When MgSb<sub>2</sub>SiTe<sub>6</sub> in P-3, No. 147 is calculated with r2SCAN+rVV10, the E<sub>form</sub> is -0.28 eV/atom.
We ran r2SCAN+rVV10 on Y<sub>2</sub>Zn<sub>2</sub>Se<sub>5</sub> in P-4m2, No. 115 and found that its E<sub>form</sub> is -1.56 eV/atom.
We ran r2SCAN on NiAl<sub>2</sub>ZrN<sub>4</sub> in Pm, No. 6 and found that its E<sub>form</sub> is -1.27 eV/atom.
When FeCrMoO6 in P21/c is calculated with r2SCAN+U, the E<sub>form</sub> is -1.95 eV/atom.
When In<sub>2</sub>W<sub>2</sub>O<sub>5</sub> in P2<sub>1</sub>/c, No. 14 is calculated with r2SCAN+rVV10, the E<sub>form</sub> is -1.75 eV/atom.
We ran r2SCAN+rVV10 on Fe<sub>3</sub>CrC<sub>2</sub>O<sub>4</sub>F<sub>12</sub> in Cm, No. 8 and found that its E<sub>form</sub> is -2.35 eV/atom.
We ran r2SCAN on TaW<sub>2</sub>N<sub>5</sub> in P2<sub>1</sub>/c, No. 14 and found that its E<sub>form</sub> is -0.74 eV/atom.
When Ta<sub>30</sub>Ir<sub>7</sub>Cu<sub>3</sub> in Pmmm, No. 47 is calculated with r2SCAN, the E<sub>form</sub> is -0.34 eV/atom.
When B<sub>2</sub>S in P-3m1, No. 164 is calculated with r2SCAN, the E<sub>form</sub> is 0.07 eV/atom.
When Bi<sub>2</sub>Se<sub>2</sub>S in Pnma, No. 62 is calculated with r2SCAN+rVV10, the E<sub>form</sub> is -0.43 eV/atom.
We ran r2SCAN+rVV10 on Rh<sub>4</sub>(CO<sub>2</sub>)(CO<sub>3</sub>)<sub>4</sub> in P4/nmm, No. 129 (spin-unpolarized) and found that its E<sub>form</sub> is -1.09 eV/atom.
When AlHfBO<sub>5</sub> in C2/c, No. 15 is calculated with r2SCAN, the E<sub>form</sub> is -3.18 eV/atom.
When Sc<sub>3</sub>AlN<sub>4</sub> in P-43m, No. 215 is calculated with r2SCAN, the E<sub>form</sub> is -1.70 eV/atom.
When FeBSe<sub>3</sub> in C2/m, No. 12 is calculated with r2SCAN+rVV10, the E<sub>form</sub> is -0.24 eV/atom.
When Au<sub>4</sub>PCl in P3, No. 143 is calculated with r2SCAN+rVV10, the E<sub>form</sub> is -0.14 eV/atom.
We ran r2SCAN on Ta<sub>2</sub>VN<sub>5</sub> in P-1, No. 2 and found that its E<sub>form</sub> is -0.99 eV/atom.
When ZnNiSb<sub>2</sub>O<sub>5</sub> in P-1, No. 2 is calculated with r2SCAN+U+rVV10, the E<sub>form</sub> is -1.41 eV/atom.
When ScSi in P-62m is calculated with r2SCAN, the E<sub>form</sub> is -0.68 eV/atom.
We ran r2SCAN on ScMgNi<sub>5</sub> in R3m, No. 160 and found that its E<sub>form</sub> is -0.31 eV/atom.
When Ti<sub>4</sub>Mn<sub>2</sub>Al in R-3m, No. 166 is calculated with r2SCAN, the E<sub>form</sub> is -0.17 eV/atom.
When Ag<sub>4</sub>Se in P2<sub>1</sub>/c, No. 14 is calculated with r2SCAN+rVV10, the E<sub>form</sub> is -0.06 eV/atom.
When SrAg<sub>5</sub>Bi<sub>3</sub> in P2<sub>1</sub>/m, No. 11 is calculated with r2SCAN, the E<sub>form</sub> is -0.21 eV/atom.
We ran r2SCAN on Nb<sub>5</sub>Si<sub>2</sub> in C2/m, No. 12 and found that its E<sub>form</sub> is -0.51 eV/atom.
We ran r2SCAN+U on Cu<sub>2</sub>Be<sub>7</sub>O<sub>9</sub> in P-4b2, No. 117 and found that its E<sub>form</sub> is -2.51 eV/atom.
We ran r2SCAN+rVV10 on AlSnO<sub>2</sub> in P2<sub>1</sub>2<sub>1</sub>2<sub>1</sub>, No. 19 and found that its E<sub>form</sub> is -2.13 eV/atom.
When Ga2TaSe5 in P1 is calculated with r2SCAN+rVV10, the E<sub>form</sub> is -0.76 eV/atom.
When MgZr(BO<sub>3</sub>)<sub>2</sub> in C2/c, No. 15 is calculated with r2SCAN, the E<sub>form</sub> is -3.02 eV/atom.
We ran r2SCAN on InGaO<sub>2</sub> in P2<sub>1</sub>/m, No. 11 and found that its E<sub>form</sub> is -1.65 eV/atom.
We ran r2SCAN on Sr3RhO5 in C2/c and found that its E<sub>form</sub> is -2.36 eV/atom.
We ran r2SCAN on SrCuN in P4/mmm, No. 123 (spin-unpolarized) and found that its E<sub>form</sub> is -0.46 eV/atom.
When NaFe<sub>3</sub>Pd<sub>2</sub>O<sub>9</sub> in R-3c, No. 167 is calculated with r2SCAN+U, the E<sub>form</sub> is -1.24 eV/atom.
When W<sub>3</sub>N<sub>5</sub> in P4/nmm, No. 129 is calculated with r2SCAN, the E<sub>form</sub> is -0.29 eV/atom.